DFT results

Crystal; Space group; System; Functional; Remark; Result
Ta3WCo8; P3m1, trigonal; Hf_Ta center (next to 12 Co, 1 Ta and 3 W), substitution level 1/9; SG4; -; DOS within ~0.4 eV of E_F 1.465 states/eV per atom
IrNiCu2; P4mm, tetragonal; (110) face, slab thickness = 7.4 Å; DFT-LDA; doubtful: it includes the strain energy of another functional's geometry; γ_surf 2.98 J m⁻²
La6Ge2AsTe3; P-1, triclinic; neutral Vac_La center (next to 1 As, 2 Ge and 3 Te), vs. pure elements, 36 atoms/cell; r²SCAN; -; E_form 4.56 eV
TaFeSi; Pnma; -; GGA-PBEsol; -; computed E_gap 0.00 eV